Computed values

1. Heusler MnCo2Si in Fm-3m, -0.5% biaxial strain in the (001) plane: GGA-PBEsol net moment 1.2 μB/atom; vs observed: unstrained MnCo2Si (L2_1 Heusler, Fm-3m): saturation moment per atom 1.23 μB
2. LiCrO2 in Cmcm: PBEsol+U net moment 0.0 μB/atom
3. La2CrNiO6 in R-3: GGA-PBEsol net moment 0.4 μB/atom
4. VZnSe2 in P-4m2: rVV10+SOC net moment 0.0 μB/atom